tetragonal ordered In₀.₄Ga₀.₄Al₀.₂As (space group I4̄m2)
functional: PET-OMat-S (machine-learned potential)
mean atomic volume: 26.0 Å3/atom

orthorhombic MgGeAs₂ (space group Pna2₁)
functional: hybrid DFT (HSE06)
mean atomic volume: 24.8 Å3/atom

TiNb3S8 (space group C2/m)
functional: rVV10
mean atomic volume: 19.8 Å3/atom

orthorhombic PtPd₂ (space group Cmcm)
functional: r2SCAN-L
mean atomic volume: 15.4 Å3/atom